First-principles data

With the relaxation of a second structure type (r²SCAN), we obtain for NaCaBi (space group P4/nmm) a ΔEg^DFT (initial phase → half-Heusler) of 0.80 eV and a volume difference of the half-Heusler phase relative to the original structure of 13.4 %.